Simulation summary

HSEsol run on In₄GaAlAs₂P₄ (space group Cm) (remark: doubtful: it includes the strain energy of another functional's geometry) finished: In₄GaAlAs₆–In₄GaAlP₆ mixing energy (Cm endmembers as reference) = 6.246 meV atom⁻¹